DFT results

Crystal; Method; Remark; Smallest bond length between W of the adsorbate and Si of the surface [Å]; Shortest adsorbate-surface W-W bond length [Å]; Smallest bond length between C of the adsorbate and Si of the surface [Å]; Intra-adsorbate W–C bond length [Å]; d_max(C-H) within the adsorbate [Å]; d_max(W-H) within the adsorbate [Å]
W(CH3)2/t-WSi2(112) (Si-terminated); rev-vdW-DF2; some starts fell apart, so it may be short-lived; 2.46; 3.14; 1.92; 2.65; 1.15; 2.16